shorted metal-ferroelectric-metal structure of Pca2_1 ZrO<sub>2</sub>(001) with Ir(111) as top and bottom electrodes, MFM stack with abrupt interfaces, single-domain FE of 8 cation layers, FCC iridium strained to the FE lattice, P counted from nonpolar cubic fluorite
functional: RPBE on r2SCAN+rVV10 geometries
remark: the same calculation in r2SCAN+rVV10 missed its lab check; the electrode is strained by up to 6.2%; includes any change in the interface's bonding
ΔΦ<sub>B</sub> for electrons (P away from electrode − P toward electrode): -0.01 eV

hafnium zirconate [#7], Zn at the Hf position (Zn<sub>Hf</sub>), μ<sub>tot</sub>(q = -1) = 1 μB, μ<sub>tot</sub>(q = -2) = 0 μB
functional: HSE06 hybrid DFT
remark: one charge is never the lowest (negative U); the carrier changes its orbital on the way; the host also self-traps holes; such barriers missed their lab check, and real ones can be far lower
non-radiative hole-capture barrier by Marcus theory, starting from charge state -2: 0.01 eV

gas-phase reaction between GeH<sub>4</sub> and SiF<sub>2</sub> yielding the insertion product GeH<sub>3</sub>SiHF<sub>2</sub>
functional: ωB97M-V//ωB97X-D3(BJ)
remark: this method missed its lab check on activation energies
enthalpy of the singlet transition state relative to the separated reactants at 298 K: 138.4 kJ mol⁻¹

monoclinic gallia, Hf–vacancy complex (Hf<sub>Ga</sub>–v<sub>Ga</sub>), charge 0, spin 1, on the Ga site with 4 O at a mean 1.84 Å and the Ga site with 4 O at a mean 1.84 Å, about C2h symmetry, nucleus: Ga with 4 O at 1.83 to 1.88 Å, 3.28 Å from the atom with the most spin, mean of 4 alike
functional: r2SCAN on HSE06 geometries
e²qQ/h for ⁶⁹Ga: 14.9 MHz
Voronoi spin population of the atom: -0.001 electrons

wurtzite AlN [P63mc], Ca on Al's site next to a vacancy of N, net spin 0 μB at charge +2 and 1 μB at charge +1
functional: HSE06 hybrid DFT
remark: such barriers missed their lab check, and real ones can be far lower
height of the crossing point above the initial-state minimum in the configuration coordinate diagram, electron capture at q = +2: 2.18 eV
electron capture barrier from Marcus theory (initial charge state +2): 1.87 eV
classical hole capture barrier at charge +1 from the configuration coordinate diagram: 0.04 eV
non-radiative hole-capture barrier by Marcus theory, starting from charge state +1: 0.02 eV

Si–Si bond oxidation in Si(SiH<sub>3</sub>)F<sub>2</sub>-SiH<sub>3</sub> (Si cluster model) by aqueous HO<sub>2</sub>⁻, microsolvated with 1 extra H2O, 1 mol·L⁻¹ etchant, oxidation in several steps
functional: PBE0-D3(BJ)/SMD//B3LYP-D4
remark: this method missed its lab check; with so few waters the separated reactants lie too high, so the etchant seems too reactive
Gibbs energy of the fourth transition state relative to the separated reactants (2 Si-O bonds form, Si-Si breaks, O-O breaks and H transfer, 25 °C): -40.1 kJ/mol
ΔG of the product complex vs. separated reactants (25 °C): -581.4 kJ mol⁻¹

Ca/Ta co-substituted Pca2₁ Hf<sub>0.5</sub>Zr<sub>0.5</sub>O<sub>2</sub> (Ca on 6.25% of cation sites, Ta on 12.5% of cation sites), 0 GPa, one Hf<sub>13</sub>Zr<sub>13</sub>Ta<sub>4</sub>Ca<sub>2</sub>O<sub>64</sub> quasirandom supercell, lowest of the unconstrained ferroelectric switching paths found, 32 formula units
functional: DFT-LDA
remark: not checked against measurements
ferroelectric switching barrier: 32.9 meV per formula unit

monoclinic zirconium oxide, Hf–N complex (Hf<sub>Zr</sub>–N<sub>O</sub>), charge +2, spin 1/2, on the O site with 3 Zr at a mean 2.09 Å, about C1 symmetry, nucleus: Zr with 7 O at 2.07 to 2.31 Å, 3.15 Å from the atom with the most spin
functional: PBEsol on HSE06 geometries
remark: the isotropic part lacks core polarization
⁹¹Zr dipolar hyperfine term T (A∥ = a<sub>iso</sub> + 2T): -2.28 MHz

perovskite compound GdScO<sub>3</sub>, P-1 phase, (110) film, biaxial strain of 0%, a ≤ b in pseudocubic notation
functional: r2SCAN+rVV10
remark: this method missed its lab check; r2SCAN+rVV10 missed a lab check of how strain shifts anatase's soft mode
soft TO mode frequency for E ∥ a: 167 cm^-1
soft phonon frequency for polarization along b: 122 cm^-1
frequency of the soft mode polarized along c: 167 cm^-1
fraction of the a-axis ionic permittivity due to the soft mode: 0.27
b-axis soft-mode contribution normalized to the b-axis ionic dielectric constant: 0.62
fractional soft-mode contribution to ε<sub>ion</sub> along c: 0.26

amorphous In-Zn mixed oxide with a molar In-to-Zn ratio of 1:3, O atom (neighbours Zn at 1.92 Å (which has 4 O), Zn at 1.94 Å (4 O), Zn at 1.95 Å (4 O), Zn at 2.19 Å (4 O)), no defects, quench #6, broadening = 1 eV, energy calibrated to expt. ZnO peak
functional: r2SCAN with half a core hole
remark: not checked against measurements; a learned potential made the glass
O K-edge σ<sub>abs</sub> at peak 1 of 3: 1.32 Mb
absolute height of the 2nd of 3 peaks in the oxygen K-edge absorption spectrum: 0.73 Mb
oxygen K-edge X-ray absorption cross section at peak 3 of 3: 0.61 Mb

lone Co adatom on the Zn-alloyed Ru(0001) surface, with Zn in 25% of top-layer sites
functional: transition-state theory on PBEsol
remark: not checked against measurements; the added element's arrangement is assumed
rate constant k<sub>hop</sub>(25 °C) per path, easiest direction: 0.00049 s⁻¹
rate constant k<sub>hop</sub>(100 °C) per path, easiest direction: 0.77 s⁻¹
rate constant k<sub>hop</sub>(250 °C) per path, easiest direction: 3300 s⁻¹
rate constant k<sub>hop</sub>(400 °C) per path, easiest direction: 350000 s⁻¹

amorphous In-Zn mixed oxide with a molar In-to-Zn ratio of 1:2, O atom (bonded to 2 In and 2 Zn; 2.84 Å from the defect) at an O vacancy holding one H (charge -1; as H on metal; the missing O was bonded to 2 In and 2 Zn; nearest metals Zn at 1.9 Å, In at 2.1 Å, Zn at 2.4 Å, In at 2.5 Å and Zn at 2.9 Å)
functional: HSE06 on r2SCAN geometries
remark: such values missed their lab check; a learned potential made the glass; it may ionize in a larger cell; metals trap two of the electrons, and in HSE06 such forms are almost never as stable as charge +1; includes a lasting rearrangement of the glass
nuclear quadrupole coupling constant C_Q of ¹⁷O: -2.17 MHz

orthorhombic molybdenum mononitride [#62], Pd impurity, element-rich limits at μ<sub>i</sub> = μ<sub>i</sub>(pure element) or where a vacancy formation energy reaches zero, other compounds neglected
functional: r2SCAN meta-GGA
remark: not checked against measurements; the perfect host can distort, which makes this less sure; this route is in doubt
activation energy for interstitial diffusion at equilibrium under Mo-rich conditions, referenced to the most stable site: 7.30 eV
activation energy for interstitial diffusion at equilibrium under N-rich conditions, referenced to the most stable site: 8.32 eV

interstitial H near the Al<sub>2</sub>SiO<sub>5</sub>/GaN(0001) interface, GaN side of interface 2, 0.3 Å in, N face (000-1) against Al<sub>2</sub>SiO<sub>5</sub>, bonds to 1 N when q = +1, to 1 Si when q = -1
functional: HISS
remark: one site in one model; a metastable level in HSE06; the H stays a proton, with its electrons on the stack's own atoms; the same calculation in HSE06 missed its lab check
E<sub>t</sub> − E<sub>v</sub> (+1/0), GaN: 4.01 eV
E<sub>t</sub> − E<sub>v</sub> (0/-1), GaN: 2.79 eV

amorphous InGaZnO4 (cooled at 270 K/ps), Zn atom (bonded to 5 O; to 3 O without the defect; 2.26 Å from the defect) at an O vacancy with one H 4.6 Å away (charge +1; as H on metal; the missing O was bonded to 1 In and 3 Zn; the metals nearest to the vacant site are Zn at 1.9 Å, Zn at 2.3 Å, In at 2.6 Å, Zn at 2.9 Å and Ga at 3.2 Å)
functional: r2SCAN meta-GGA
remark: not checked against measurements; a learned potential made the glass; includes a lasting rearrangement of the glass; without the cell's charged background, about 0.2 eV higher per unit of positive charge; with the core hole its sign may differ
ΔE<sub>B</sub>(Zn 1s, initial state) with respect to the pristine-film Zn average: -0.28 eV
initial-state chemical shift of the Zn 1s XPS binding energy from the same atom's defect-free value: -0.98 eV

reaction AlH(acac)* → Al(acac)* + H* on Al-terminated Ni2Al3(10-11), acac: acetylacetonate
functional: RPBE//rev-vdW-DF2
remark: this method puts whole depositions too far uphill
reaction energy with each species adsorbed separately: 0.35 eV

amorphous In-Ga mixed oxide with a molar In-to-Ga ratio of 1:2, O atom (bonded to 3 In and 1 Ga; to 2 In and 1 Ga without the defect; 2.60 Å from the defect) at interstitial H (charge -1; as H on metal; nearest metals In at 1.9 Å, In at 2.0 Å, Ga at 3.2 Å, Ga at 3.2 Å and In at 3.5 Å)
functional: LAK on r2SCAN geometries
remark: such values missed their lab check; a learned potential made the glass; usually not the lowest form at this charge; includes a lasting rearrangement of the glass
nuclear quadrupole coupling constant C_Q of ¹⁷O: 1.80 MHz

(Y, Mo):Hf<sub>0.5</sub>Zr<sub>0.5</sub>O<sub>2</sub>, antipolar orthorhombic Pbca, Y/(all cations) = 12.5%, Mo/(all cations) = 6.25%, unstressed, disorder represented by a single Hf<sub>13</sub>Zr<sub>13</sub>Y<sub>4</sub>Mo<sub>2</sub>O<sub>64</sub> quasirandom cell
functional: r2SCAN+rVV10
effective coordination number of molybdenum: 5.8
mean bond distance of Mo to its bonded neighbours: 1.940 Å
effective coordination number of oxygen: 3.3
mean bond distance of O to its bonded neighbours: 2.126 Å

oxygen-vacancy–hydrogen complex near the interface of a-SiO<sub>2</sub>-capped β-Ga<sub>2</sub>O<sub>3</sub>(-201), 1.0 Å deep, β-Ga<sub>2</sub>O<sub>3</sub> side of interface 1
functional: HSE06 hybrid DFT
remark: one site in one model; not checked against measurements
binding energy (positive if bound) relative to interstitial H 5.9 Å into the amorphous SiO2 (Fermi level at the CBM of β-Ga2O3): 0.49 eV

near-interface O vacancy in the nitrided SiO<sub>2</sub>/4H-SiC system on the polar (0001) and (000-1) faces, 2.3 Å into the amorphous SiO2 from interface 1, the Si face, (0001), of 4H-SiC against nitrided SiO2, total charge +1, reaction: Si-H-Si → Si-Si + H on a nearby anion
functional: r2SCAN + harmonic transition-state theory
remark: one path at one site in one model; a higher saddle may be missing; only H's modes are counted; no tunnelling; not checked against measurements
forward H/D kinetic isotope effect at 125 °C: 1.8
forward H/D kinetic isotope effect at 400 °C: 1.6

monoclinic hafnium dioxide, Sn–Ta complex (Sn<sub>Hf</sub>–Ta<sub>Hf</sub>), charge state -1
functional: r2SCAN meta-GGA
net atomic charge from Bader analysis for one O atom 1.2 Å from the center of the defect: -1.23 e
net atomic charge from Bader analysis for one O atom 1.6 Å from the center of the defect: -1.30 e
net atomic charge from Bader analysis for one O atom 2.6 Å from the center of the defect: -1.29 e
net atomic charge from Bader analysis for one O atom 2.7 Å from the center of the defect: -1.33 e
net atomic charge from Bader analysis for one O atom 2.9 Å from the center of the defect: -1.32 e
net atomic charge from Bader analysis for one O atom 3.0 Å from the center of the defect: -1.32 e

individual Au adatom on Ir(111) at +1.5% (tensile) in-plane biaxial strain
functional: transition-state theory on RPBE with r2SCAN+rVV10's prefactor
remark: not checked against measurements; only a scale, as the barrier is under 3 kT
rate constant k<sub>hop</sub>(400 °C) per path, easiest direction: 1e+11 s⁻¹

C2H4 adsorbed on bare rutile TiO2(110), coverage 0.87 per nm², intact
functional: ωB97M-V//r2SCAN+rVV10
remark: depends on the slab's thickness
ΔE<sub>ads</sub> (negative means binding): -0.65 eV

gaseous SnMe3(NEt2), name: (diethylamido)trimethyltin
functional: G0W0@ωB97X-D3(BJ)//ωB97X-D3(BJ)
remark: not checked against measurements
electron binding energy of occupied level 14, numbered downward from the highest with degenerate levels taken together: 18.9 eV
electron binding energy of occupied level 15, numbered downward from the highest with degenerate levels taken together: 20.3 eV
electron binding energy of occupied level 16, numbered downward from the highest with degenerate levels taken together: 21.8 eV
electron binding energy of occupied level 17, numbered downward from the highest with degenerate levels taken together: 22.4 eV
electron binding energy of occupied level 18, numbered downward from the highest with degenerate levels taken together: 22.6 eV
electron binding energy of occupied level 19, numbered downward from the highest with degenerate levels taken together: 24.1 eV

first transition state for cleavage of the Si-N bond in the silicon nitride cluster model Si(NH<sub>2</sub>)(OH)<sub>2</sub>-NH<sub>2</sub> by aqueous H<sub>2</sub>F<sub>3</sub>⁻, 3 further explicit waters, etchant at 1 mol/L, associative path; at this point: Si-F forms and H transfer
functional: B3LYP-D4/C-PCM
length of the Si–N bond to the leaving group: 1.693 Å
absolute value of the imaginary frequency: 74 cm^-1
Si···F distance for the bond being formed: 2.615 Å
entering group–reaction centre–leaving group angle: 76 deg

bimolecular gas-phase abstraction step GeH<sub>3</sub> + InCl<sub>3</sub> → GeH<sub>3</sub>Cl + InCl<sub>2</sub>
functional: ωB97X-D3(BJ)
ΔS of reaction at 1 bar and 298 K: 9.6 J/(mol K)
zero-point energy correction to the reaction enthalpy: 7.9 kJ mol⁻¹

wurtzite ZnO [P63mc], Ag on Zn's site next to a vacancy of O, charge +2, spin 1/2, about Cs symmetry, nucleus: O with 3 Zn at 1.94 to 2.00 Å and 1 Ag at 2.04 Å, 2.04 Å from the atom with the most spin, mean of 2 alike
functional: PBEsol on HSE06 geometries
¹⁷O isotropic hyperfine coupling constant: -7.90 MHz
electron–nuclear dipolar coupling constant T for ¹⁷O (A∥ = A<sub>iso</sub> + 2T): -18.7 MHz
eQV_zz/h at the ¹⁷O nucleus: -1.75 MHz
Voronoi spin population of the atom: 0.117 electrons

TiN(111), with a full layer of NH in the places of the next N, reaction N-H* + Hf(NEtMe)4 → N-Hf(NEtMe)3* + HNEtMe (first ligand exchange), 0.93 nm² slab cell
functional: r2SCAN+rVV10
remark: this method missed its lab check on barriers; crowded by its periodic images; includes a rearrangement after desorption
energetic span δE, max(E<sub>j</sub> − E<sub>i</sub>) with state j after state i, desorption included: 1.13 eV

4H-carborundum, S–vacancy complex (S<sub>C</sub>–v<sub>C</sub>), hexagonal–hexagonal C site pair, spin magnetic moment per defect of 1 μB at charge +1 and 0 μB at charge 0
functional: HISS
mass-weighted lattice relaxation ΔQ between the +1 and 0 charge states: 1.68 amu^½ Å
largest atomic displacement between the +1 and 0 charge states: 0.27 Å

α-quartz SiO2(10-10) with 7.6 vicinal silanols per nm², after replacing 7.6 OH per nm² by F, lateral cell area of 1.31 nm²
functional: HSE06//r2SCAN+rVV10
vacuum-level shift ΔE<sub>vac</sub> from the unmodified surface, with the slab-interior potential as reference: 0.93 eV

GaN(10-10) with all top-layer Ga and N atoms singly terminated by OH and H, respectively, etch step *NH + HI(g) → I (on 1 Ga) + *NH-H (HI splitting its H-I bond), periodic slab with a lateral area of 0.99 nm²
functional: RPBE//r2SCAN+rVV10
remark: not checked against measurements
product energy relative to the separated reactants: 1.75 eV

cubic BAs [F-43m], C on As's site next to interstitial H, charge -1, C3v symmetry, local vibrational mode: the 4th highest of 7 found about its light atoms, mostly of atoms other than the defect's H and C, 2-fold degenerate, in a phonon gap
functional: r2SCAN meta-GGA
remark: further local modes may be missing
squared amplitude of the normalized mass-weighted eigenvector on a B atom 1.64 Å from the defect C, largest of 3 such values: 0.16
fraction of the mode's kinetic energy on a B atom 1.64 Å from the defect's C atom (2nd largest fraction among 3 such atoms): 0.15
kinetic energy fraction of the mode localised on the 3rd largest contributor of the 3 B neighbours at 1.64 Å from the defect C: 0.15